Simulation summary

Formula & Space group & System & Functional & Remark & Surface energy σ [J/m2] \\
\hline
W$_2$Si$_3$Ge(010) surface & #38 & d$_{slab}$ = 6.9 Å & GGA-PBE & - & 2.1 \\
AlCu(100) surface & #12 & d$_{slab}$ = 17.3 Å & LDA & doubtful: it includes the strain energy of another functional's geometry & 1.2 \\
ZrTi$_2$C$_3$(10-10) surface & #164 & d$_{slab}$ = 5.5 Å & r²SCAN & doubtful: it includes the strain energy of another functional's geometry & 4.1 \\
L10 NiPt & P4/mmm & (110) surface, 7.7 Å film & PET-OMat-S (machine-learned potential) & - & 2.1 \\
C11b tungsten disilicide(001) surface & - & d$_{slab}$ = 15.6 Å & GGA-PBE & doubtful: it includes the strain energy of another functional's geometry & 2.5 \\
AgInSn(11-20) surface & #156 & d$_{slab}$ = 6.9 Å & PET-OMAD-S (machine-learned potential) & - & 0.5 \\
AuCuSnBi & P3m1 & (11-20) surface, 4.4 Å film & r²SCAN & doubtful: it includes the strain energy of another functional's geometry & 0.5 \\
BaSn(001) surface & #63 & d$_{slab}$ = 4.7 Å & MACE-MPA-0 (machine-learned potential) & - & 0.4 \\
LuYNi$_2$In(010) surface & #38 & d$_{slab}$ = 5.7 Å & GGA-PBEsol & - & 1.5 \\
GaAlAsP & Cm & (010) surface, 11.8 Å film & r²SCAN & - & 0.9 \\
SrAlSnH & P3m1 & (11-20) surface, 6.7 Å film & PET-OMat-S (machine-learned potential) & - & 0.7 \\
L12 AuCu$_3$(111) surface & - & d$_{slab}$ = 8.7 Å & GGA-PBE & - & 1.1 \\